| crystal | system | functional | remark | theoretical band-gap energy [eV] |
|---|---|---|---|---|
| Ge1 Se1 | isolated sheet, uniaxial strain of +3% parallel to the shortest primitive vector | revTPSS | doubtful: the k-points may have missed a band edge, or a crossing of bands | 0.94 |